* amorphous SiO2 of ordinary density, built by bond switching, one H2 molecule: transition-state theory on r2SCAN on r2SCAN+rVV10 geometries (remark: the same calculation in r2SCAN+rVV10 missed its lab check on average over such films; the glass is a bond-switching model; uncertain by an order of magnitude or more; this model of silica is too open, and so too permeable; in some cells what the saddle joins is unconfirmed) log10 permeability in mol/(m s Pa) at 25 °C (dilute-gas limit, median of 5 cells) -18.3, log10 permeability in mol/(m s Pa) at 200 °C (dilute-gas limit, median of 5 cells) -16.3, log10 permeability in mol/(m s Pa) at 400 °C (dilute-gas limit, median of 5 cells) -15.3, log10 permeability in mol/(m s Pa) at 900 °C (dilute-gas limit, median of 5 cells) -14.1